Calculated properties

BaMoO$_4$(101)/hexagonal CdSe(10$\bar{1}$0) heterojunction by r2SCAN+rVV10 with HSE06 band edges → valence band offset E$_v$(BaMoO$_4$) − E$_v$(CdSe) -2.22 eV, conduction band offset E$_c$(BaMoO$_4$) − E$_c$(CdSe) 1.85 eV
As(0001)/Nb$_3$Se$_4$(10$\bar{1}$0) by r2SCAN+rVV10 → work of separation per unit area 0.929 J m⁻², shortest interatomic distance across the interface 2.62 Å, work function of As minus that of Nb$_3$Se$_4$ 1.03 eV
Ru(0001)/InS(010) interface by r2SCAN+rVV10 with HSE06 band edges (remark: this method failed a lab check: a barrier's change between two metals on one substrate) → Schottky barrier to the conduction band 0.358 eV, Schottky barrier to the valence band 1.53 eV
stack of two TaMn$_2$Te$_3$ monolayers by r2SCAN+rVV10 → normal traction–separation stiffness 53.6 GPa/nm, shear stiffness per unit area 16.7 GPa/nm, interlayer gap d$_{gap}$ (nucleus to nucleus) 2.78 Å
Hf(0001)/hexagonal MoTe$_2$(0001) by r2SCAN+rVV10 (remark: this method failed a lab check: work of separation) → work of separation per unit area 1.52 J m⁻²
I4/m Ta4N5(001) on Im-3m W(100) by r2SCAN+rVV10 → work of separation per unit area 6.21 J m⁻², shortest interatomic distance across the interface 2.03 Å, work function of Ta$_4$N$_5$ minus that of W -1.46 eV
Ir$_3$Ge$_7$(110)/Cu(110) by r2SCAN+rVV10 → work of separation per unit area 2.73 J m⁻², shortest interatomic distance across the interface 2.44 Å, work function of Ir$_3$Ge$_7$ minus that of Cu 0.242 eV
P31c Si3N4(10-10) on P63mc GaN(11-20) by r2SCAN+rVV10 with HSE06 band edges → valence band offset E$_v$(Si$_3$N$_4$) − E$_v$(GaN) 0.389 eV, conduction band offset E$_c$(Si$_3$N$_4$) − E$_c$(GaN) 3.33 eV [experiment: the interface of GaN with Si3N4: valence band offset = 0.4 eV (Si3N4's edge is the higher, (0001) face, type II alignment, on GaN (0001), photoemission); the interface of GaN with Si3N4 (amorphous): conduction band offset = 2.3 eV (Si3N4's edge is the higher, approximate, nominal SiN, LPCVD film)]
LiF(100)/MgMoN$_2$(10$\bar{1}$4), fit 2 by r2SCAN+rVV10 → work of separation per unit area 1.20 J m⁻², shortest interatomic distance across the interface 2.03 Å, interfacial dipole energy -1.21 eV
hexagonal MoTe$_2$(0001)/CaAl$_4$O$_7$(100) by r2SCAN+rVV10 → work of separation per unit area 0.337 J m⁻², shortest interatomic distance across the interface 3.14 Å, interfacial dipole energy -0.000973 eV
CoAl/GaAs(001) by r2SCAN with HSE06 band edges (remark: this method failed a lab check: a barrier's change between two contacts on one III–V crystal; this method failed a lab check: a barrier's change between two nitrides or other such compounds on Si or Ge) → Schottky barrier to the conduction band 0.625 eV, Schottky barrier to the valence band 0.601 eV [experiment: CoAl on GaAs: Schottky barrier for electrons = 0.76 eV (n-type)]
RbLaS2 (0001) on top of Li2O (111) by r2SCAN+rVV10 → work of separation per unit area 0.169 J m⁻², shortest interatomic distance across the interface 2.58 Å, interfacial dipole energy -0.241 eV
In(001)/ErMg(110), fit 3 by r2SCAN+rVV10 → work of separation per unit area 1.98 J m⁻², shortest interatomic distance across the interface 2.99 Å, work function of In minus that of ErMg 0.258 eV
4H-SiC channel with an a-Hf$_2$Ta$_2$O$_9$ dielectric by r2SCAN with hybrid band edges (remark: a learned potential made the glass) → valence band discontinuity (barrier for holes) 2.21 eV
1T'-MoTe$_2$(001)/Ag$_3$PS$_4$(110) by r2SCAN+rVV10 (remark: this method failed a lab check: work of separation) → work of separation per unit area 0.318 J m⁻²
LaMg$_6$Ge$_2$ (space group C2/m) by r2SCAN meta-GGA → magnetic moment per atom 0.0 μB per atom
P-3m1 La2O2S(01-11) on Fm-3m NaCl(100), fit 2 by r2SCAN+rVV10 with HSE06 band edges → valence band offset E$_v$(La$_2$O$_2$S) − E$_v$(NaCl) 2.11 eV, conduction band offset E$_c$(La$_2$O$_2$S) − E$_c$(NaCl) -0.490 eV
Cu(100)/MnPd(001) by r2SCAN+rVV10 → work of separation per unit area 3.04 J m⁻², shortest interatomic distance across the interface 2.41 Å, work function of Cu minus that of MnPd -0.0333 eV
P-6m2 WN(10-10) on Fm-3m MgSe(100) by r2SCAN+rVV10 → shortest interatomic distance across the interface 3.19 Å, interfacial dipole energy 0.0194 eV
LaPt$_2$(110)/Pt$_2$Si(112) by r2SCAN+rVV10 → work of separation per unit area 3.05 J m⁻², shortest interatomic distance across the interface 2.34 Å, work function of LaPt$_2$ minus that of Pt$_2$Si -1.74 eV
Si$_{1-x}$Ge$_x$ (x = 0.84375)/Si$_{0.8125}$Ge$_{0.0625}$Sn$_{0.125}$ heterostructure, (110) orientation, at the in-plane lattice constant of Si by HSE06 + spin-orbit coupling → conduction band offset E$_c$(Si$_{0.8125}$Ge$_{0.0625}$Sn$_{0.125}$) − E$_c$(Si$_{0.15625}$Ge$_{0.84375}$) -0.350 eV, valence band offset E$_v$(Si$_{0.15625}$Ge$_{0.84375}$) − E$_v$(Si$_{0.8125}$Ge$_{0.0625}$Sn$_{0.125}$) 0.295 eV, calculated bandgap of Si$_{0.15625}$Ge$_{0.84375}$ 0.362 eV, calculated bandgap of Si$_{0.8125}$Ge$_{0.0625}$Sn$_{0.125}$ 0.308 eV
Ba$_2$PbO$_4$(112)/InN(0001)A heterojunction by r2SCAN+rVV10 with HSE06 band edges → valence band offset E$_v$(Ba$_2$PbO$_4$) − E$_v$(InN) -0.532 eV, conduction band offset E$_c$(Ba$_2$PbO$_4$) − E$_c$(InN) 1.19 eV
cubic CdS(110)/tetragonal BaTiO$_3$(100) by r2SCAN+rVV10 → work of separation per unit area 0.797 J m⁻², shortest interatomic distance across the interface 2.38 Å, interfacial dipole energy 0.811 eV
Fm-3m Au(111) on P-3m1 Pd3P2S8(0001) by r2SCAN+rVV10 (remark: this method failed a lab check: work of separation) → work of separation per unit area 0.169 J m⁻²